An O atom (bonded to 2 In and 1 Ga; 3.34 Å from the defect) at an O vacancy (charge +2; the missing O was bonded to 3 Ga; nearest metals Ga at 1.9 Å, Ga at 2.2 Å, Ga at 2.6 Å, In at 2.8 Å and Ga at 3.1 Å) in amorphous In-Ga-O with In:Ga = 1:2 was studied in DFT-r2SCAN (remark: such values missed their lab check; a learned potential made the glass; includes a lasting rearrangement of the glass), where its ¹⁷O NMR quadrupolar coupling parameter C_Q equals 4.48 MHz and its EFG asymmetry parameter η equals 0.44. Within RPBE-D3(0) on r2SCAN+rVV10 geometries, one F atom on unsupported pristine single-layer graphene (remark: r2SCAN+rVV10 missed the one such barrier measured; bonds of the sheet break open; the atom probably desorbs more easily than it passes; partly strain, at r2SCAN+rVV10's lattice constant) is found to have a through-sheet diffusion barrier measured from the landing position of 9.13 eV. The nitrogen-sodium pair (N_O–Na_i) in low quartz (SiO2) (charge +1, spin 1/2, about C1 symmetry, nucleus: Si with 3 O at 1.59 to 1.63 Å and 1 N at 1.72 Å, 1.72 Å from the atom with the most spin) was studied in PBEsol on HSE06 geometries, where its Voronoi spin population of the atom equals 0.005 electrons. A recoil event initiated on the oxygen sublattice of Si2N2O (sinoite structure, axes c < b < a, PKA bonded to 2 Si, 200-atom supercell, 0 K, recoil about 3° off [001] and 79° from the nearest bond direction, impact parameter 0.2 Å to the O atom 4.8 Å ahead, single trajectory at 17.2 eV PKA energy) was studied in r2SCAN molecular dynamics (remark: may be off, as a trajectory didn't conserve energy well), where its potential energy relative to the perfect crystal at 3.12 fs equals 0.57 eV, its potential energy relative to the perfect crystal at 3.91 fs equals 0.88 eV, its potential energy relative to the perfect crystal at 5.48 fs equals 1.74 eV, its potential energy relative to the perfect crystal at 8.71 fs equals 4.51 eV, its potential energy relative to the perfect crystal at 12.22 fs equals 7.89 eV and its potential energy relative to the perfect crystal at 18.81 fs equals 10.84 eV. Within DFT-PBEsol, the band of the bend of OH bonded to two Zr (the highest in wavenumber of 4 such; one mode per cell) at the reacting site after the step O-H* + MoO2Cl2 → O-MoO2Cl* + HCl on hydroxylated (001)-oriented monoclinic ZrO2 surface with 7.5 × 10¹⁴ bridging OH/cm² (cell covering 1.1 square nanometres) (remark: not checked against measurements; the product may have lower forms; rough, from few k-points) is found to have an IR intensity per cell summed over both in-plane directions of 140 km/mol. Within HSE06 on r2SCAN+rVV10 geometries, CaTiO3 perovskite, 2 Ca replaced by K and 2 Ti replaced by Nb, 8 formula units (SQS (one configuration), zero-stress relaxation, space group Cc) (remark: not checked against measurements) is found to have a calculated band-gap energy of 3.80 eV. Within RPBE, one Os atom adsorbed on the Ta-terminated side of a clean θ-TaN(0001) slab (remark: the same calculation in r2SCAN+rVV10 missed its lab check on metal adatoms) is found to have an Eb of the adatom relative to the free atom (negative = bound) of -7.630 eV. CHCCCH adsorbed on the Al/Ru termination of RuAl(110) was studied in rev-vdW-DF2, where its shortest adsorbate-to-substrate C–Ru bond distance equals 2.08 Å, its shortest adsorbate-to-substrate C–Al bond distance equals 2.11 Å, its d_C–H of the adsorbed species equals 1.10 Å and its maximum C-C bond length within the adsorbate equals 1.42 Å. Within DFT-r2SCAN, the zirconium-oxygen pair (Zr_Y–O_i) in bixbyite Y2O3 (charge -1, on the Y site with 6 O at 2.25 to 2.33 Å, atom: Zr with 7 O at 2.06 to 2.48 Å, part of the defect) is found to have a Zr Bader charge q (ground state) of 2.63 e. Within r2SCAN ΔSCF on r2SCAN+rVV10 geometries, a surface Hf atom (bonded to 6 O, and to C of the adsorbate; 1.6 Å below the adsorbate-free surface's top heavy atom) beside the adsorbed product of the step O-H* + AlMe3 → O-AlMe2* + CH4 on hydroxyl-covered monoclinic HfO2(-111) with OH densities of 2.3 nm⁻² (terminal) and 2.3 nm⁻² (bridging) (surface coverage 0.76 nm⁻²) (remark: its lab check passed, but had no case like this; the product may have lower forms; less sure for a transition metal in a compound) is found to have a Hf 4f7/2 core-level shift with respect to the substrate line of 0.23 eV, an initial-state part of BE(Hf 4f7/2) − BE(substrate Hf 4f7/2) of 0.18 eV and a final-state term of ΔEB(Hf 4f7/2) relative to the substrate peak of 0.05 eV. Within rev-vdW-DF2, a bilayer of BiTeI (I-Bi-Te from the bottom) on BiTeI (Te-Bi-I from the bottom) in AbC BcA stacking (registry given bottom first, anions in caps) (remark: not checked against measurements) is found to have an Ev vs. top-surface vacuum level of -5.689 eV and an EC − E_vac,top of -4.287 eV. Within transition-state theory on RPBE, a lone Sn ad-atom on Ni(111) (remark: the same calculation in r2SCAN+rVV10 missed its lab check on barriers; only a scale, as the barrier is under 3 kT) is found to have a per-path rate constant for hopping in the lowest-barrier direction at 25 °C of 1.4e+11 s⁻¹, a per-path rate constant for hopping in the lowest-barrier direction at 100 °C of 2.2e+11 s⁻¹, a per-path rate constant for hopping in the lowest-barrier direction at 250 °C of 3.5e+11 s⁻¹ and a per-path rate constant for hopping in the lowest-barrier direction at 400 °C of 4.5e+11 s⁻¹.